DFT results

formula & symmetry & system & method & remark & result \\
\hline
Cu₃SbS₄ & Pmn2₁, No. 31 & I_S (site 3 of 3), 1 out of 16 & HISS & - & N(E) within ~0.4 eV of E_F 0.123 states/eV per atom \\
Ti3Ru2Cu & P4/mmm & - & PET-OMAD-S (machine-learned potential) & without LO-TO splitting & highest-frequency Γ mode without LO–TO splitting 319 1/cm \\
InZnCo₂Ir₂Ti₂ & P-4m2, No. 115 & - & mBEEF & - & N(E) within ~0.4 eV of E_F 0.373 states/eV per atom; spin polarization P close to the Fermi level 35.68 %; maximum local spin moment 1.244 μB \\
AlInBSb₃ & Imm2, No. 44 & - & r²SCAN+SOC & - & N(E) within ~0.4 eV of E_F 0.080 states/eV per atom \\